Simulation summary

Ge2Bi2Te5 in Cm by PET-OMat-S (machine-learned potential) => largest normal-mode wavenumber at the simulation cell's Brillouin-zone center 166.7 cm-1
Rb2CaSnCl5Br in Amm2 by PET-OMat-S (machine-learned potential) => largest normal-mode wavenumber at the simulation cell's Brillouin-zone center 235.7 cm-1
rock-salt BaS in Fm-3m by PET-MAD-S 1.6 (machine-learned potential) => largest normal-mode wavenumber at the simulation cell's Brillouin-zone center 180.0 cm-1
ScAlN2 in C2/m by DFT (PBEsol) => largest normal-mode wavenumber at the simulation cell's Brillouin-zone center 710.8 cm-1
YInGeMoS8 in I-4m2 by SevenNet-0 (machine-learned potential) => largest normal-mode wavenumber at the simulation cell's Brillouin-zone center 474.8 cm-1
zinc-blende CdTe in F-43m by MACE-MPA-0 (machine-learned potential) => largest normal-mode wavenumber at the simulation cell's Brillouin-zone center 128.1 cm-1
La2ScTiO6 in I4/m by MACE-MPA-0 (machine-learned potential) => largest normal-mode wavenumber at the simulation cell's Brillouin-zone center 621.7 cm-1
B1 InN by DFT (PBE) => largest normal-mode wavenumber at the simulation cell's Brillouin-zone center 457.3 cm-1
InGa2Al3As2P4 in Cm by GFN1-xTB (tight binding) => largest normal-mode wavenumber at the simulation cell's Brillouin-zone center 385.1 cm-1, E_mix (ref. InGa2Al3As6 and InGa2Al3P6, both Cm) -23.95 meV per atom
rock-salt LiCl in Fm-3m by PET-OMat-S (machine-learned potential) => largest normal-mode wavenumber at the simulation cell's Brillouin-zone center 214.3 cm-1
AlB2N3, two-dimensional structure by PBE+D4 => largest normal-mode wavenumber at the simulation cell's Brillouin-zone center 1187 cm-1
In4AsP3 in P-43m by MACE-MPA-0 (machine-learned potential) => largest normal-mode wavenumber at the simulation cell's Brillouin-zone center 305.7 cm-1, E_mix (ref. InAs and InP, both F-43m) 0.392 meV per atom